Relaxed structures from a DFT study of the step B2H6(g) → BH3* + BH3(g) (at two neighbouring top atoms (bare Si and bare Si)) on otherwise H-covered Si(111)

They can include metastable forms, forms that only their symmetry keeps from distorting, and reference structures, such as a clean host or a free molecule. Many lattices were held, and may come from another functional. Learned potentials proposed many of the starting structures, and made any amorphous part.

A slab (1 B, 19 H and 72 Si atoms), relaxed in r2SCAN+rVV10 with the first 27 atoms held:
92
Lattice="11.5311 0 0 -5.7655 9.9862 0 0 0 24" pbc="T T F"
H 0 0 4.75
H 3.844 0 4.75
H 7.687 0 4.75
H -1.922 3.329 4.75
H 1.922 3.329 4.75
H 5.765 3.329 4.75
H -3.844 6.657 4.75
H 0 6.657 4.75
H 3.844 6.657 4.75
Si 0 0 6.24
Si 3.844 0 6.24
Si 7.687 0 6.24
Si -1.922 3.329 6.24
Si 1.922 3.329 6.24
Si 5.765 3.329 6.24
Si -3.844 6.657 6.24
Si 0 6.657 6.24
Si 3.844 6.657 6.24
Si 0 2.219 7.025
Si 3.844 2.219 7.025
Si 7.687 2.219 7.025
Si -1.922 5.548 7.025
Si 1.922 5.548 7.025
Si 5.766 5.548 7.025
Si -3.844 8.877 7.025
Si 0 8.877 7.025
Si 3.844 8.877 7.025
Si 0.001 2.219 9.373
Si 3.846 2.22 9.373
Si 7.687 2.219 9.372
Si -1.922 5.549 9.37
Si 5.766 5.549 9.375
Si 1.924 5.55 9.373
Si -3.844 8.871 9.369
Si 0.002 8.876 9.373
Si 3.843 8.875 9.373
Si 1.923 1.103 10.144
Si 5.767 1.109 10.157
Si 9.61 1.109 10.154
Si 0 4.44 10.151
Si 3.843 4.439 10.16
Si 7.691 4.437 10.156
Si -1.921 7.767 10.153
Si 1.924 7.767 10.162
Si 5.764 7.77 10.162
Si 1.932 1.097 12.493
Si 5.77 1.112 12.506
Si 9.603 1.107 12.508
Si 7.677 4.446 12.509
Si 0.004 4.452 12.502
Si 3.852 4.45 12.514
Si 5.755 7.747 12.518
Si -1.917 7.762 12.5
Si 1.926 7.761 12.512
Si 0.004 0.001 13.269
Si -1.915 3.332 13.269
Si 1.919 3.314 13.252
Si 5.766 3.327 13.302
Si -3.839 6.663 13.296
Si 0.002 6.665 13.304
Si 3.835 6.656 13.34
Si -1.913 9.978 13.284
Si 1.92 9.98 13.295
Si 2.005 3.424 15.619
Si 9.58 3.37 15.65
Si 0.06 6.633 15.646
Si 7.689 6.649 15.644
Si -1.898 9.982 15.629
Si 1.92 9.98 15.643
Si 5.772 3.342 15.654
Si 3.795 6.63 15.698
Si 5.772 9.947 15.653
Si 0.054 2.257 15.98
Si 3.857 2.205 16.398
Si 7.685 2.206 16.406
Si -1.892 5.589 16.413
Si 5.759 5.562 16.423
Si -3.808 8.871 16.399
Si 0.008 8.853 16.404
Si 3.831 8.866 16.417
Si 1.903 5.541 16.606
H 3.836 2.205 17.888
H 7.707 2.223 17.898
H 5.8 5.543 17.915
H -1.933 5.552 17.902
H -3.83 8.879 17.891
H 0.001 8.88 17.897
H 3.854 8.913 17.909
H 0.63 4.298 18.306
B 1.587 5.044 18.546
H 2.552 4.434 18.947
H 1.295 6.031 19.179

A slab (1 B, 19 H and 72 Si atoms), relaxed in rev-vdW-DF2 with the first 27 atoms held:
92
Lattice="11.5311 0 0 -5.7655 9.9862 0 0 0 24" pbc="T T F"
H 0 0 4.75
H 3.844 0 4.75
H 7.687 0 4.75
H -1.922 3.329 4.75
H 1.922 3.329 4.75
H 5.765 3.329 4.75
H -3.844 6.657 4.75
H 0 6.657 4.75
H 3.844 6.657 4.75
Si 0 0 6.24
Si 3.844 0 6.24
Si 7.687 0 6.24
Si -1.922 3.329 6.24
Si 1.922 3.329 6.24
Si 5.765 3.329 6.24
Si -3.844 6.657 6.24
Si 0 6.657 6.24
Si 3.844 6.657 6.24
Si 0 2.219 7.025
Si 3.844 2.219 7.025
Si 7.687 2.219 7.025
Si -1.922 5.548 7.025
Si 1.922 5.548 7.025
Si 5.766 5.548 7.025
Si -3.844 8.877 7.025
Si 0 8.877 7.025
Si 3.844 8.877 7.025
Si 0.001 2.219 9.383
Si 3.846 2.221 9.383
Si 7.687 2.219 9.382
Si -1.922 5.549 9.38
Si 1.923 5.551 9.382
Si 5.766 5.55 9.384
Si -3.844 8.871 9.379
Si 0.002 8.876 9.382
Si 3.843 8.876 9.382
Si 1.924 1.103 10.164
Si 5.768 1.11 10.177
Si 9.611 1.109 10.175
Si 0 4.44 10.172
Si 3.844 4.44 10.179
Si 7.691 4.438 10.176
Si -1.921 7.767 10.173
Si 1.925 7.768 10.182
Si 5.764 7.77 10.182
Si 1.933 1.096 12.523
Si 5.771 1.113 12.537
Si 9.605 1.108 12.539
Si 7.676 4.447 12.538
Si 0.004 4.453 12.533
Si 3.854 4.452 12.542
Si 5.755 7.747 12.547
Si -1.916 7.762 12.53
Si 1.927 7.761 12.542
Si 0.005 0 13.31
Si -1.916 3.334 13.309
Si 1.921 3.315 13.287
Si 5.766 3.328 13.345
Si -3.838 6.663 13.336
Si 0.003 6.666 13.344
Si -1.911 9.978 13.324
Si 1.921 9.981 13.336
Si 3.835 6.656 13.38
Si 5.773 3.343 15.706
Si 2.013 3.433 15.66
Si 9.578 3.373 15.698
Si 0.065 6.63 15.694
Si 3.794 6.631 15.747
Si 7.69 6.65 15.693
Si 5.775 9.947 15.702
Si -1.896 9.983 15.677
Si 1.922 9.981 15.693
Si 0.058 2.263 16.043
Si 3.858 2.206 16.458
Si 7.686 2.207 16.468
Si -1.891 5.592 16.472
Si 5.759 5.564 16.483
Si -3.806 8.872 16.458
Si 0.009 8.852 16.462
Si 3.833 8.867 16.479
Si 1.906 5.542 16.672
H 3.835 2.206 17.961
H 7.708 2.224 17.974
H 5.801 5.546 17.988
H -1.934 5.554 17.975
H -3.827 8.879 17.965
H 0.002 8.879 17.968
H 3.855 8.914 17.985
H 0.632 4.267 18.354
B 1.584 5.027 18.614
H 2.562 4.425 19.015
H 1.275 6.017 19.25

A slab (1 B, 19 H and 72 Si atoms), relaxed in PBEsol with the first 27 atoms held:
92
Lattice="11.5311 0 0 -5.7655 9.9862 0 0 0 24" pbc="T T F"
H 0 0 4.75
H 3.844 0 4.75
H 7.687 0 4.75
H -1.922 3.329 4.75
H 1.922 3.329 4.75
H 5.765 3.329 4.75
H -3.844 6.657 4.75
H 0 6.657 4.75
H 3.844 6.657 4.75
Si 0 0 6.24
Si 3.844 0 6.24
Si 7.687 0 6.24
Si -1.922 3.329 6.24
Si 1.922 3.329 6.24
Si 5.765 3.329 6.24
Si -3.844 6.657 6.24
Si 0 6.657 6.24
Si 3.844 6.657 6.24
Si 0 2.219 7.025
Si 3.844 2.219 7.025
Si 7.687 2.219 7.025
Si -1.922 5.548 7.025
Si 1.922 5.548 7.025
Si 5.766 5.548 7.025
Si -3.844 8.877 7.025
Si 0 8.877 7.025
Si 3.844 8.877 7.025
Si -0.001 2.215 9.372
Si 3.845 2.219 9.379
Si 7.69 2.22 9.377
Si -1.925 5.55 9.363
Si 1.926 5.551 9.372
Si 5.778 5.57 9.371
Si -3.86 8.856 9.371
Si 0.001 8.872 9.378
Si 3.839 8.88 9.378
Si 1.918 1.082 10.132
Si -0.006 4.442 10.134
Si 3.868 4.456 10.13
Si 5.77 1.106 10.159
Si 9.613 1.109 10.174
Si 7.69 4.442 10.157
Si -1.928 7.764 10.153
Si 1.926 7.764 10.174
Si 5.743 7.779 10.213
Si 1.923 1.061 12.473
Si 5.776 1.104 12.511
Si 9.613 1.113 12.535
Si 0.001 4.444 12.476
Si 3.891 4.47 12.47
Si 7.692 4.45 12.51
Si -1.932 7.755 12.502
Si 1.923 7.757 12.533
Si 5.717 7.783 12.598
Si 1.966 3.309 13.082
Si -1.912 3.34 13.294
Si 5.781 3.326 13.289
Si -0.01 6.652 13.293
Si 7.666 6.67 13.301
Si -1.912 9.971 13.282
Si 1.928 9.979 13.312
Si -0.001 0.038 13.393
Si 3.803 6.635 13.418
Si 2.029 3.344 15.366
Si 5.797 3.324 15.639
Si -0.003 6.622 15.638
Si 7.634 6.68 15.647
Si -1.905 9.966 15.628
Si -1.924 3.384 15.652
Si 1.931 9.973 15.664
Si -0.004 0.053 15.795
Si 3.739 6.574 15.816
Si 3.853 2.214 16.33
Si 0.118 2.405 16.279
Si 7.717 2.21 16.414
Si 5.748 5.529 16.446
Si -1.966 5.601 16.407
Si 0.01 8.845 16.404
Si -3.827 8.889 16.438
Si 1.777 5.356 16.511
Si 3.824 8.853 16.486
H 3.753 2.26 17.831
H 0.456 3.029 17.758
H 7.707 2.226 17.922
H -1.975 5.588 17.913
H -3.761 8.85 17.944
H -0.007 8.854 17.912
H 5.838 5.483 17.951
H 3.771 8.91 17.993
B 1.192 4.296 18.185
H 2.056 3.677 18.761
H 0.252 4.711 18.822
